Simulation summary

crystal  symmetry  case  method  volume per atom [Å3/atom]
BiNa2SbO6  R3, No. 146  under biaxial strain of -0.5% in the (0001) plane  r2SCAN meta-GGA  13.5